First-principles data

Q: What does r²SCAN give for the TcAl<sub>6</sub> (1 1 0) surface (space group Cmcm, no. 63) (terminated by Al over 2 Al)?
A: The work function Φ is 4.3 eV.

Q: What does r2SCAN+rVV10 with HSE06 band edges give for Sr vacancy in SrCa2Se3 (space group P-3m1) (in the growth that favours it most)?
A: The formation energy at the VBM for charge state +2 is 1.99 eV, the formation energy at the VBM for charge state -1 is 2.93 eV and the formation energy at the VBM for charge state -2 is 3.75 eV.

Task: estimate the r²SCAN result for Al on Zr's site next to N on O's site in monoclinic ZrO2 (space group P21/c) (remark: the host may rearrange around Al_Zr–N_O(0)).
Answer: metastable (0/1+) charge transition level above the VBM 1.42 eV and metastable (1-/0) charge transition level above the VBM 1.88 eV

Q: What does r²SCAN give for the Mg<sub>2</sub>Au<sub>3</sub>Al (1 3 0) surface (space group Cmmm, no. 65) (terminated by a half layer of Mg<sub>2</sub>Al over Au)?
A: The isotropic surface stress f (tensile positive) is 1.3 N/m.

Q: What does r²SCAN give for the (101) surface of YCr4Al8 (space group I4/mmm) (ending in Al over Al and Cr2Al2)?
A: The work function Φ is 4.4 eV.

Task: estimate the CCSD(T) embedded in RPA+ result for N<sub>i</sub> migration in zinc-blende BAs (q = -1) (remark: HSE06's own value at that k-point differs by 0.38 eV from that with the cell's usual sampling, so the defect's levels disperse or its state differs; The region's orbitals weren't clearly set apart from the rest in both structures, so the two regions may not be alike; this method missed its lab check).
Answer: migration barrier in all three dimensions 1.50 eV

Q: What does r²SCAN give for a statistically disordered mixed crystal of Nb<sub>3</sub>In<sub>0.25</sub>Bi<sub>0.75</sub> (space group Pm-3n, no. 223)?
A: The average Nb–In nearest-neighbor distance is 2.97 angstrom and the average Nb–Bi nearest-neighbor distance is 3.00 angstrom.

Q: What does HSE give for the Be<sub>2</sub>GeSiAs<sub>4</sub> (1 1 0) surface (space group I-4, no. 82) (terminated by BeGeAs<sub>2</sub> over As, from the bulk band edges)?
A: The ionisation energy is 5.4 eV.